Calculated properties

formula & case & theory & remark & mean energy of the second-lowest majority-spin Ce f level in the conduction band (above the valence band edge) [eV] & bottom of the second-lowest majority-spin Ce f level in the conduction band (above the valence band edge) [eV] & top of the second-lowest majority-spin Ce f level in the conduction band (above the valence band edge) [eV] & filling of the second-lowest majority-spin Ce f level in the conduction band [%] & share on Ce of the second-lowest majority-spin Ce f level in the conduction band [%] \\
\hline
MgZnO2 (Pmc21) with Ce on 12.5% of the Mg sites (2.6×10²¹ cm⁻³) & ordered alloy, periodic array of neutral dopants, at the undoped r2SCAN lattice, no spin-orbit coupling & TASK on r²SCAN geometries & not checked against measurements & 5.78 & 5.39 & 7.02 & 0.0 & 91 \\